Simulation summary

compound; space group; case; theory; strong optical absorption onset E_onset at 10 μm⁻¹ [eV]; reflectivity R(λ = 589 nm) [%]; refractive index at 589 nm; 589 nm extinction coefficient; refractive index at 193 nm; 193 nm extinction coefficient
Ba₂Sc₂O₅; C2/m; -; RS-DDH; 6.498; 9.554; 1.895; 0.000; 2.485; 0.116
ZnLuAlSe₄; I4̄; at p = 4 GPa; PBEsol; 2.523; 34.01; 3.795; 0.109; 1.741; 2.252